DFT results

Ti2Ag (I4/mmm, no. 139) by GGA-PBEsol -> near-Fermi-level density of states (DOS, window half-width ≈ 0.4 eV) 0.816 states/eV per atom
Mo2BC (Cmcm, no. 63), P_{C}, substitution level 1/8 by SOGGA11 -> near-Fermi-level density of states (DOS, window half-width ≈ 0.4 eV) 0.395 states/eV per atom
ordered InP0.875As0.125 (Pmmm, no. 47) by HSE -> near-Fermi-level density of states (DOS, window half-width ≈ 0.4 eV) 0.366 states/eV per atom
Ni2AuIn (P4/mmm) by WC (remark: doubtful: the average over energy may be far from the value at the Fermi level itself, and can even change the other way) -> near-Fermi-level density of states (DOS, window half-width ≈ 0.4 eV) 0.607 states/eV per atom
Ta4Mo4Si4BC11 (P3m1) by MS1 -> near-Fermi-level density of states (DOS, window half-width ≈ 0.4 eV) 0.414 states/eV per atom
La3Cu4P4O2 (I4/mmm, no. 139) by GGA-PBEsol (remark: doubtful) -> near-Fermi-level density of states (DOS, window half-width ≈ 0.4 eV) 0.242 states/eV per atom
Mg2LaAg (F-43m), neutral Mg vacancy (next to 4 Ag and 4 Mg), 64-atom cell by MS-B86bl -> near-Fermi-level density of states (DOS, window half-width ≈ 0.4 eV) 0.628 states/eV per atom
Y4Zn3Ga (R-3m, no. 166) by rVV10 -> near-Fermi-level density of states (DOS, window half-width ≈ 0.4 eV) 0.835 states/eV per atom
Cr2AlC MAX phase (P6_3/mmc, no. 194) by r²SCAN -> near-Fermi-level density of states (DOS, window half-width ≈ 0.4 eV) 0.778 states/eV per atom
MgV6P4 (P-6m2, no. 187), Sb_{P} (6-fold site), substitution level 1/12 by r²SCAN -> near-Fermi-level density of states (DOS, window half-width ≈ 0.4 eV) 0.770 states/eV per atom
SnSi4Ge5 (R3m) by HSE -> near-Fermi-level density of states (DOS, window half-width ≈ 0.4 eV) 0.027 states/eV per atom
ordered LaTe0.75S0.25 (R-3m, no. 166) by r²SCAN+rVV10 -> near-Fermi-level density of states (DOS, window half-width ≈ 0.4 eV) 0.599 states/eV per atom